Simulation summary

With HSE06 on r2SCAN geometries, we obtain for an O atom (bonded to 1 In and 2 Ga; 3.06 Å from the defect) at an O vacancy (charge +2; the missing O was bonded to 3 In and 1 Zn; nearest metals In at 2.2 Å, In at 2.3 Å, In at 2.6 Å, Zn at 2.7 Å and Ga at 3.1 Å) in InGaZnO₄ (amorphous, quench rate = 3 K/ps) (remark: such values missed their lab check; a learned potential made the glass) an oxygen-17 quadrupolar coupling C_Q of 6.03 MHz.